DFT results

crystal	space group	case	functional	remark	result
Au4In2Sb(10-11) surface	#166	6.2 Å thick film	PBEsol	doubtful	density of states within about 0.2 eV of the Fermi level 0.306 states/eV per atom
Hf3ZrSeTe7	#8	two-dimensional crystal, layer count 2	r2SCAN+D3(BJ)	-	density of states within about 0.2 eV of the Fermi level 0.132 states/eV per atom
Ti4CuGaN2	P-6m2	(11-20) surface, 5.9 Å film	r2SCAN	-	density of states within about 0.2 eV of the Fermi level 0.657 states/eV per atom
YbGa2Al2	I4/mmm	-	r2SCAN	doubtful	density of states within about 0.2 eV of the Fermi level 0.395 states/eV per atom
CoNi3	R-3m	(11-20) surface, 4.9 Å film	PBEsol	-	density of states within about 0.2 eV of the Fermi level 1.588 states/eV per atom; spin polarisation near the Fermi level -78.07 %; largest spin moment on one atom 1.936 μB
Y3C(010) surface	#71	9.9 Å thick film	r2SCAN	-	density of states within about 0.2 eV of the Fermi level 0.861 states/eV per atom
ordered LaIn0.5Ga0.5	#123	-	PBEsol	-	density of states within about 0.2 eV of the Fermi level 0.627 states/eV per atom; mean Fermi velocity 3.200 10⁵ m/s
ScTiO(110) surface	#129	4.4 Å thick film	PBEsol	-	density of states within about 0.2 eV of the Fermi level 0.632 states/eV per atom
Y3PdAl3Si2	P-62m	-	HSE06	-	density of states within about 0.2 eV of the Fermi level 0.327 states/eV per atom
CaAg3In(100) surface	#107	8.2 Å thick film	r2SCAN+SOC	doubtful	density of states within about 0.2 eV of the Fermi level 0.498 states/eV per atom
ordered Hf0.4Zr0.6N(110) surface	#139	9.1 Å thick film	HSE06	-	density of states within about 0.2 eV of the Fermi level 0.310 states/eV per atom
Mg5In2Sn2(001) surface	#12	6.2 Å thick film	r2SCAN	doubtful	density of states within about 0.2 eV of the Fermi level 0.409 states/eV per atom
TmZnSn2	#129	-	HISS	-	density of states within about 0.2 eV of the Fermi level 0.352 states/eV per atom; spin polarisation near the Fermi level -3.49 %; largest spin moment on one atom 1.067 μB
PtPd4Ni4	#139	-	OFR2	-	density of states within about 0.2 eV of the Fermi level 1.371 states/eV per atom; spin polarisation near the Fermi level -73.37 %; largest spin moment on one atom 0.829 μB
La3B2N4(100) surface	#71	5.4 Å thick film	PBEsol	doubtful: the cells may differ in a second way, such as a distortion that only some of them made, so their differences needn't come from the stated change	density of states within about 0.2 eV of the Fermi level 0.383 states/eV per atom
Ti2CoZn(110) surface	#123	10.6 Å thick film	r2SCAN	-	density of states within about 0.2 eV of the Fermi level 0.791 states/eV per atom; spin polarisation near the Fermi level 36.26 %; largest spin moment on one atom 1.541 μB
Mg2PtPd3(010) surface	#65	6.1 Å thick film	r2SCAN	-	density of states within about 0.2 eV of the Fermi level 0.741 states/eV per atom
TaWGe	P-62m	(10-10) surface, 6.1 Å film	r2SCAN	-	density of states within about 0.2 eV of the Fermi level 0.630 states/eV per atom
Ni3Cu	#166	-	HSE06	-	density of states within about 0.2 eV of the Fermi level 0.227 states/eV per atom; spin polarisation near the Fermi level -7.43 %; largest spin moment on one atom 1.031 μB
Ta3As(110) surface	#82	14.5 Å thick film	r2SCAN+SOC	-	density of states within about 0.2 eV of the Fermi level 0.620 states/eV per atom
Mg2ScPd	F-43m	(110) surface, 4.7 Å film	v2-sregTM	-	density of states within about 0.2 eV of the Fermi level 1.098 states/eV per atom
LaPdIn	P-62m	-	r2SCAN	-	density of states within about 0.2 eV of the Fermi level 0.772 states/eV per atom
MgYTl(10-10) surface	#189	12.9 Å thick film	vdW-DF-C09	-	density of states within about 0.2 eV of the Fermi level 0.645 states/eV per atom
CaNbB4(11-20) surface	#191	7.7 Å thick film	HSE12s	-	density of states within about 0.2 eV of the Fermi level 0.319 states/eV per atom